formula & system & functional & remark & C_Q(¹⁷O) [MHz] \\
\hline
amorphous In-Zn oxide (In:Zn = 2:1) & O atom (bonded to 3 In and 1 Zn; 3.25 Å from the defect) at an O vacancy holding one H (charge -1; as H on metal; the missing O was bonded to 2 In and 2 Zn; nearest metals Zn at 2.1 Å, Zn at 2.2 Å, In at 2.5 Å, In at 2.5 Å and In at 3.2 Å) & LAK on r²SCAN geometries & such values missed their lab check; a learned potential made the glass; the structure isn't a minimum in HSE06; it may ionize in a larger cell; metals trap two of the electrons, and in HSE06 such forms are almost never as stable as charge +1; includes a lasting rearrangement of the glass & 1.82 \\
a-InGaZnO (In:Ga:Zn = 2:1:2) & O atom (bonded to 3 In and 1 Zn; 3.13 Å from the defect) at interstitial H (charge -1; as a hydroxyl; nearest metals Zn at 2.6 Å, In at 2.6 Å, In at 2.9 Å, In at 2.9 Å and In at 3.0 Å) & HSE06 on r²SCAN geometries & such values missed their lab check; a learned potential made the glass; it may ionize in a larger cell; metals trap two of the electrons, and in HSE06 such forms are almost never as stable as charge +1 & 2.86 \\
amorphous Ga-Zn oxide (Ga:Zn = 1:1) & O atom (bonded to 2 Ga and 2 Zn at 1.89 to 2.14 Å), defect-free, quenched sample 7 & r²SCAN with semicore states & such values missed their lab check; a learned potential made the glass & -3.37 \\
a-InGaZnO (In:Ga:Zn = 1:3:6) & O atom (bonded to 1 In and 3 Zn at 1.89 to 2.23 Å), defect-free, melt-quenched sample 5 & LAK on r²SCAN geometries & such values missed their lab check; a learned potential made the glass & -1.08 \\